DFT results

BeZnS2 [Pmc21], (010) surface, 18.8 Å film by HSEsol => electron affinity χ 2.48 eV
rhombohedral ordered GaSe₀.₅S₀.₅ [#160], ultrathin sheet, 1 layer by DFT-LDA (remark: doubtful) => electron affinity χ 4.20 eV